Computed values

Calculations on gaseous ZrI (name: zirconium monoiodide) with G0W0@ωB97X-D3(BJ)//ωB97X-D3(BJ) (remark: not checked against measurements; a ground state's spin is unsure) yield an E$_B$ of occupied level 7 (numbered from the HOMO, degenerate levels grouped) of 35.5 eV and an E$_B$ of occupied level 8 (numbered from the HOMO, degenerate levels grouped) of 37.0 eV. Calculations on the reaction H2O → OH* + H* (dissociative adsorption) on monolayer h-BN (1.35 nm² cell) with r²SCAN+rVV10 yield a saddle-point distance R(H···N) of the bond formed in the reaction of 1.21 angstrom, a saddle-point distance R(O···B) of the bond formed in the reaction of 1.62 angstrom, a TS bond length of the scissile H-O bond of 1.34 angstrom and a lower bound on the imaginary barrier frequency ω‡ of 1066 1/cm.